Calculated properties

[GGA-PBEsol] Cu2Pt3Ag4 (space group Imm2, No. 44): cell volume per atom = 14.9 Å³/atom
[GGA-PBEsol] Sr6AgIn (space group Fmmm, No. 69) (remark: doubtful: it relaxed to a cell whose proportions differ from the given one's by over 8%): cell volume per atom = 41.1 Å³/atom
[HSEsol] Sn3Cu2Ag (space group R-3c, No. 167): cell volume per atom = 19.7 Å³/atom
[PET-MAD-S 1.6 (machine-learned potential)] Ba2La4As3N2 (space group I4/mmm, No. 139): cell volume per atom = 28.2 Å³/atom